{"formula": "chlorinated rutile TiO₂(110) (2.6 terminal Cl/nm², 2.6 bridging Cl/nm²)", "case": "etch step *TiCl2 + *O + HF(g) + HF(g) → *TiCl2-F + *O-H + HF(g), where F is shared with Ti (HF splitting its H-F bond over TiCl2 and O, with a second HF as the proton's relay), at a site where one Ti atom starts bonded to O at 1.83, O at 1.84, O at 1.96, O at 2.01, Cl at 2.47, Cl at 2.50 Å, 1.15 nm² cell", "xc": "HSE06-D3(BJ)//r²SCAN+rVV10", "remark": "not checked against measurements; includes the strain of a crowded layer; other bonds change too; sensitive to the slab's thickness; the product isn't quite the equation's", "reaction energy (from the separated reactants to the separated products) [eV]": -0.44, "reaction energy (from the separated reactants to the adsorbed products, before desorption) [eV]": -1.40, "desorption energy of the gaseous product [eV]": 0.96}
{"formula": "quartz (SiO₂)", "sg": "P3₂21", "case": "Re atom occupying a Si lattice site (ReSi), charge +2, spin 1/2, about C2 symmetry, nucleus: O with 2 Si at 1.58 to 1.63 Å, 4.08 Å from the atom with the most spin, mean of 2 alike", "xc": "r²SCAN on HSE06 geometries", "quadrupole coupling eQVzz/h of ¹⁷O [MHz]": -5.32, "net spin on the atom (in its Voronoi cell) [electrons]": 0.003}
{"formula": "Al(CH3CH(CH2)CH3)2Cp adsorbed on Al/Cu-terminated θ-CuAl2(101)", "xc": "detailed balance with unit sticking on optB88-vdW//rev-vdW-DF2", "remark": "the same calculation in rev-vdW-DF2 missed its lab check on binding energies", "log10 of the desorption rate constant in s⁻¹ (200 °C)": 2.7, "log10 of the desorption rate constant in s⁻¹ (300 °C)": 5.5, "log10 of the desorption rate constant in s⁻¹ (400 °C)": 7.4}
{"formula": "a 6-atom Au cluster on β-Si3N4(10-10) with 4.5 NH2 and 4.5 NH per nm²", "case": "lowest form found, unreacted with the surface", "xc": "GGA-PBEsol", "remark": "the same calculation in r2SCAN+rVV10 missed its lab check; may include a change of the surface itself", "binding energy per atom against isolated adatoms (positive if bound) [eV]": 1.50, "energy to detach one atom as an isolated adatom [eV]": 2.21}